formula & case & theory & remark & ΔE$_{B}$(Hf 4f7/2) relative to the substrate line [eV] \\
\hline
amorphous HfO2 with 6.7 OH per nm² & surface Hf atom (bonded to 6 O, and to N of the adsorbate; 3.2 Å below the adsorbate-free surface's top heavy atom) beside intact adsorbed BuNH2, coverage 0.84 per nm² & HSE06 ΔSCF on r²SCAN+rVV10 geometries & its lab check passed, but had no case like this; one small patch, and a learned potential made the glass; less sure for a transition metal in a compound & 0.22 \\